Calculated properties

compound & space group & method & remark & formation energy [eV atom⁻¹] \\
\hline
trigonal GaBNSb & P3m1, trigonal & DFT (LDA) & doubtful: it includes the strain energy of another functional's geometry & -0.1 \\
monoclinic Ga$_{5}$NP$_{3}$As & Cm, monoclinic & PBE+D3(BJ) & doubtful: it includes the strain energy of another functional's geometry & -0.3 \\